DFT results

| formula | case | method | remark | result |
|---|---|---|---|---|
| a-Si–Se (17 at.% Si and 83 at.% Se) | - | r2SCAN+D3 | a learned potential made the glass | formation energy -0.166 eV/atom |
| a-AlHfO (atomic ratio Al:Hf:O = 25:12.5:62.5) | Si substitutional on Al, mean over sites | hybrid DFT (HSE06) | this method failed its lab check; a learned potential made the glass; only 3 of 6 sites gave a value | effective correlation energy U (charge 0) -1.05 eV |
| amorphous tin zinc zirconium indium oxide (Zn/(Sn+Zn+Zr+In) = 0.31, Zr/(Sn+Zn+Zr+In) = 0.08, In/(Sn+Zn+Zr+In) = 0.07) | - | r2SCAN+rVV10 | a learned potential made the glass | mean Born charge (In) 3.33 e; mean Born charge (O) -2.13 e; mean Born charge (Sn) 4.05 e; mean Born charge (Zn) 2.23 e; mean Born charge (Zr) 5.06 e |
| amorphous Zr36Hf26Nb23Sr15 oxide | - | r2SCAN+rVV10 | a learned potential made the glass; this method failed its lab check; its conductivities tend to be low | Allen-Feldman thermal conductivity (100 K) 0.410 W/(m K); Allen-Feldman thermal conductivity (150 K) 0.563 W/(m K); Allen-Feldman thermal conductivity (200 K) 0.674 W/(m K); Allen-Feldman thermal conductivity (250 K) 0.753 W/(m K); Allen-Feldman thermal conductivity (400 K) 0.881 W/(m K); Allen-Feldman thermal conductivity (500 K) 0.920 W/(m K) |
| a-SiAlON (28.9 at.% Si, 5.9 at.% Al, 61.9 at.% O and 3.3 at.% N) | - | r2SCAN+rVV10 | a learned potential made the glass | Cahill-Pohl minimum thermal conductivity at 300 K 1.1 W/(m K); Cahill-Pohl minimum thermal conductivity at high temperature 1.4 W/(m K); longitudinal speed of sound 6.42 km/s; transverse speed of sound 3.79 km/s |
| a-Ge–Te–S (34 at.% Ge, 30 at.% Te and 36 at.% S) | - | DFT (r2SCAN) | a learned potential made the glass | static dielectric constant 14.630 |
| a-Ge–Sb–Se–S (12 at.% Ge, 26 at.% Sb, 13 at.% Se and 49 at.% S) | - | r2SCAN+rVV10 | a learned potential made the glass | density 3.85 g/cm³ |
| amorphous zirconium silicon oxide (Zr0.74Si0.26O2) | - | r2SCAN+rVV10 | a learned potential made the glass | density 4.602 g/cm³; Young's modulus 104.824 GPa; mean coordination of the cations 5.744; mean bond length 2.041 Å; formation energy -3.448 eV/atom |
| amorphous B68H21C11 at 1.583 g/cm³ | - | r2SCAN+rVV10 | a learned potential made the glass | mean coordination 5.410; mean bond length 1.759 Å; formation energy 0.158 eV/atom; pressure -3.158 GPa |
| a-Ge–Se (39 at.% Ge and 61 at.% Se) | - | r2SCAN+rVV10 | a learned potential made the glass; this method failed its lab check; its conductivities tend to be low | Allen-Feldman thermal conductivity (100 K) 0.155 W/(m K); Allen-Feldman thermal conductivity (150 K) 0.167 W/(m K); Allen-Feldman thermal conductivity (200 K) 0.172 W/(m K); Allen-Feldman thermal conductivity (250 K) 0.175 W/(m K); Allen-Feldman thermal conductivity (400 K) 0.178 W/(m K); Allen-Feldman thermal conductivity (500 K) 0.179 W/(m K) |
| a-Ge–Se–S (28 at.% Ge, 16 at.% Se and 56 at.% S) | - | r2SCAN+rVV10 | a learned potential made the glass | density 2.88 g/cm³ |
| a-YHfON (21.8 at.% Y, 17.9 at.% Hf, 44 at.% O and 16.3 at.% N) | - | r2SCAN+rVV10 | a learned potential made the glass | density 7.17 g/cm³ |
| a-Ge–Sb–Se (17 at.% Ge, 50 at.% Sb and 33 at.% Se) | - | r2SCAN+rVV10 | a learned potential made the glass | harmonic heat capacity (100 K) 0.191 J/(g K); harmonic heat capacity (150 K) 0.219 J/(g K); harmonic heat capacity (200 K) 0.232 J/(g K); harmonic heat capacity (250 K) 0.238 J/(g K); harmonic heat capacity (300 K) 0.242 J/(g K); harmonic heat capacity (400 K) 0.246 J/(g K) |
| amorphous Al2SiO5 | holes trapped by the film itself, mean over sites | DFT (r2SCAN) | the same calculation in HSE06 failed its lab check; a learned potential made the glass | transition level above valence band (+2/+1) -0.92 eV; transition level above valence band (+1/0) -0.17 eV; transition level above valence band (+2/0) -0.54 eV |
| amorphous silicon strontium barium oxide (Sr/(Si+Sr+Ba) = 0.35, Ba/(Si+Sr+Ba) = 0.07) | - | r2SCAN+rVV10 | a learned potential made the glass | mean Born charge (Ba) 2.59 e; mean Born charge (O) -1.76 e; mean Born charge (Si) 3.01 e; mean Born charge (Sr) 2.41 e |
| a-Ge–As–Se (34 at.% Ge, 30 at.% As and 36 at.% Se) | - | r2SCAN with HSE06's shift | a learned potential made the glass | refractive index at 1550 nm 3.504 |
| amorphous Sn41In39Zn20 oxide | - | r2SCAN+rVV10 | a learned potential made the glass | density 6.586 g/cm³; Young's modulus 109.927 GPa; mean coordination of the cations 5.451; mean bond length 2.092 Å; formation energy -1.747 eV/atom |
| a-Ge–Si–Te (17 at.% Ge, 41 at.% Si and 42 at.% Te) | - | r2SCAN+rVV10 | a learned potential made the glass | mean Born charge (Ge) 1.22 e; mean Born charge (Si) 0.87 e; mean Born charge (Te) -1.22 e |
| amorphous boron silicon aluminum oxide (Si/(B+Si+Al) = 0.27, Al/(B+Si+Al) = 0.15) | - | r2SCAN+rVV10 | a learned potential made the glass | harmonic heat capacity (500 K) 1.11 J/(g K); harmonic heat capacity (600 K) 1.19 J/(g K) |
| a-B0.792N0.208:H (23 at.% H, ρ = 2.078 g/cm³) | - | r2SCAN+rVV10 | a learned potential made the glass | pressure 4.2 GPa |
| amorphous Sb32Te50Se18 | - | r2SCAN+rVV10 | a learned potential made the glass | density 5.70 g/cm³ |
| a-C:H (47 at.% H, ρ = 1.715 g/cm³) | - | r2SCAN+rVV10 | a learned potential made the glass | harmonic heat capacity (100 K) 0.257 J/(g K); harmonic heat capacity (150 K) 0.451 J/(g K); harmonic heat capacity (200 K) 0.648 J/(g K); harmonic heat capacity (250 K) 0.851 J/(g K); harmonic heat capacity (300 K) 1.06 J/(g K); harmonic heat capacity (400 K) 1.45 J/(g K) |
| amorphous titanium niobium lead oxide (Nb/(Ti+Nb+Pb) = 0.14, Pb/(Ti+Nb+Pb) = 0.06) | - | r2SCAN+rVV10 | a learned potential made the glass; this method failed its lab check; its conductivities tend to be low | Allen-Feldman thermal conductivity at 300 K 1.05 W/(m K); thermal diffusivity at 300 K 0.410 mm²/s |
| amorphous tantalum tellurium oxide (Te/(Ta+Te) = 0.26) | - | r2SCAN+rVV10 | a learned potential made the glass | harmonic heat capacity (500 K) 0.362 J/(g K); harmonic heat capacity (600 K) 0.375 J/(g K) |